Computed values

DFT (PBEsol) predicts that LiSbSeS in Cc (remark: doubtful: the cell and its end members may not have kept one structure) has an enthalpy of mixing ΔH_mix from the C2/c end members LiSbS2 and LiSbSe2 of 6.263 meV per atom.